{"formula": "cadmium indium sulfide", "sg": "Fd-3m, #227", "case": "(1 0 0) slab, outermost layer half a plane of Cd, subsurface 2 S", "xc": "r²SCAN", "mean surface energy γ [J/m²]": 0.51, "energy of filled surface states above the top of the valence band [eV]": 0.61, "average of the principal surface stresses (mean of both faces, tension positive) [N/m]": 0.5}
{"formula": "alpha-YSF", "sg": "P4/nmm", "case": "interstitial F, in the growth that favours it most", "xc": "r2SCAN with HSE06 band edges", "E_f(q = +1, EF = E_VBM) [eV]": 1.49, "E_f(q = 0, EF = E_VBM) [eV]": 3.58, "E_f(q = -1, EF = E_VBM) [eV]": 5.18}
{"formula": "Ta2NbC3", "sg": "Immm", "case": "(103) surface, ending in Ta2NbC3 over Ta2NbC3", "xc": "r²SCAN", "electron work function [eV]": 3.6}
{"formula": "HoTe2O5Cl", "sg": "P-1", "xc": "HSE", "remark": "4f levels left out", "calculated monolayer band gap [eV]": 4.04}
{"formula": "Ca2Fe7O11", "sg": "C2/m, #12", "case": "(1 1 0) slab, outermost layer O, subsurface FeO (out of FeO2) and O, from the bulk band edges", "xc": "HSE", "IP [eV]": 4.9}
{"formula": "alpha-aluminum oxide", "sg": "R-3c, #167", "case": "C-Ca pair (C_Al–Ca_Al)", "xc": "HSE", "binding energy Eb (positive = bound) for EF at the VBM [eV]": 0.21, "binding energy Eb (positive = bound) for EF at midgap [eV]": 1.12, "binding energy Eb (positive = bound) for neutral pair from neutral constituents [eV]": 4.88}
{"formula": "CrSn2", "sg": "Fddd, #70", "case": "(0 0 1) slab, outermost layer Sn, subsurface Sn", "xc": "r²SCAN", "electron work function [eV]": 4.4}
{"formula": "Si2(CN2)N2", "sg": "Aea2, #41", "case": "Ga substitutional on C", "xc": "HSE", "zero-phonon transition energy for electron capture by the q = 0 defect [eV]": 4.16, "Franck–Condon shift for electron capture at charge 0 [eV]": 0.79, "mean energy of the phonons coupled to electron capture by a center of charge 0 [meV]": 87, "HR factor S, lower limit (e⁻ capture, charge state 0)": 9.1, "classical energy barrier to non-radiative electron capture by the defect in charge state 0 [eV]": 3.56, "Eem (radiative e⁻ capture, initial charge 0) [eV]": 3.37}
{"formula": "Sr3ZnPtO6", "sg": "R-3c", "case": "Zn on Sr's site, in the growth that favours it most", "xc": "r2SCAN with HSE06 band edges", "remark": "further charges may be stable", "defect formation energy with EF halfway between the VBM and CBM [eV]": 1.64}
{"formula": "InSiTe3", "sg": "P-31m, #162", "case": "(10-11) slab, outermost layer Te, subsurface In, from the bulk band edges", "xc": "HSE", "IP [eV]": 5.6}
{"formula": "Bi4Cu4S9", "sg": "Pnma", "case": "O on S's site, site 4c at 0.03 0.25 0.88, in the growth that favours it most", "xc": "r2SCAN with HSE06 band edges", "E_f(q = 0, EF = E_VBM) [eV]": 0.50, "E_f(q = -1, EF = E_VBM) [eV]": 2.07, "E_f(q = -2, EF = E_VBM) [eV]": 3.30}
{"formula": "stannite-type CCoTS", "case": "diffusion of interstitial Cu, ion charge: 1, path: the easiest", "xc": "r2SCAN on a learned potential's paths", "E_mig [eV]": 0.17}
{"formula": "MgNb2S4", "sg": "Pnnm", "case": "(010) surface, ending in half a plane of Mg over 2 S, from the bulk band edges", "xc": "r²SCAN", "IP [eV]": 2.4}
{"formula": "Mg2SnS4", "sg": "Pnma", "case": "S on Sn's site", "xc": "r2SCAN with HSE06 band edges", "zero-phonon transition energy for electron capture by the q = +2 defect [eV]": 1.69, "Franck–Condon shift for electron capture at charge +2 [eV]": 1.11}
{"formula": "K2CrO4", "sg": "Pnma", "case": "(010) surface, ending in O over K2CrO2, from the bulk band edges", "xc": "r²SCAN", "electron affinity [eV]": 3.5}
{"formula": "8H-silicon carbide", "sg": "P63mc, #186", "case": "Co substitutional on Si, 2b position, fractional coordinates 1/3, 2/3, 0.12", "xc": "HSE", "remark": "further charges may be stable", "trap level Et − Ev (+1/0) [eV]": 0.96, "donor ionization energy (+1/0) [eV]": 1.69, "acceptor ionization energy (0/−1) [eV]": 1.37, "trap depth Ec − Et (0/−1) [eV]": 1.28, "trap level Et − Ev (−1/−2) [eV]": 1.93, "trap depth Ec − Et (−1/−2) [eV]": 0.72}
{"formula": "polar orthorhombic hafnia", "sg": "Pca21, #29", "case": "Ti-Zr pair (Ti_Hf–Zr_Hf)", "xc": "HSE", "M_tot (q = +2) [μ_B]": 2, "M_tot (q = +1) [μ_B]": 1, "M_tot (q = 0) [μ_B]": 0, "M_tot (q = -1) [μ_B]": 1, "M_tot (q = -2) [μ_B]": 2}
{"formula": "Sr6YAl(BO3)6", "sg": "R-3, #148", "case": "Zr substitutional on Y, at the defect's most favorable μ limit", "xc": "r2SCAN with HSE06 band edges", "E_f(q = +1, EF = E_VBM) [eV]": -4.26, "E_f(q = 0, EF = E_VBM) [eV]": 1.02, "E_f(q = -1, EF = E_VBM) [eV]": 6.99, "E_f(q = -2, EF = E_VBM) [eV]": 13.16, "E_f(q = -3, EF = E_VBM) [eV]": 19.39}
{"formula": "zirconium silicon selenide", "sg": "P4/nmm, #129", "case": "dilute limit of Mn doping", "xc": "r²SCAN", "remark": "it replaces Zr", "dissolution enthalpy under solute-saturated conditions [eV]": 1.20, "volume change of the host lattice [Å³ per solute atom]": -2.1, "impurity moment μ_imp [μ_B]": 3.9}
{"formula": "δ-Ni5Ga3", "case": "(0 1 0) slab, outermost layer half a plane of Ni, subsurface Ga", "xc": "r²SCAN", "shift of the outer Ni atoms toward the vacuum, relative to the slab midplane [Å]": -0.29}
{"formula": "BaIr2Si9", "sg": "C2/c, #15", "case": "(0 1 0) slab, outermost layer half a plane of Si, subsurface Ba", "xc": "r²SCAN", "surface energy per unit area [J/m²]": 1.2}
{"formula": "CaAlO(BO3)", "sg": "Ccc2, #37", "case": "Ce substitutional on Ca, at the defect's most favorable μ limit", "xc": "r2SCAN with HSE06 band edges", "remark": "further charges may be stable", "defect formation energy with EF halfway between the VBM and CBM [eV]": -0.65}
{"formula": "Ba2Ge2Te5", "sg": "Pna21, #33", "case": "vacancy on the Ba sublattice, site at 0.18 0.06 0.48, multiplicity 4, Wyckoff letter a", "xc": "r2SCAN+rVV10 with HSE06 band edges", "remark": "further charges may be stable", "N_unpaired (q = -1)": 1, "N_unpaired (q = -2)": 0.00}
{"formula": "C15 LuFe2", "case": "(1 1 1) slab, outermost layer half a plane of Fe, subsurface Lu", "xc": "r²SCAN", "surface energy per unit area [J/m²]": 1.8}